Calculated properties

Crystal  System  Functional  Remark  Binding energy to the surface (negative if bound) [eV]
tricarbonyl(2,3-dimethylbutadiene)ruthenium adsorbed on amorphous SiO2 with 2.1 OSiMe3 and 2.1 OH per nm²  undissociated, 0.69 molecules/nm²  RPBE-D3//r²SCAN+rVV10  not checked against measurements; one small patch, and a learned potential made the glass; the surface is metastable, as it has a lower form  -0.70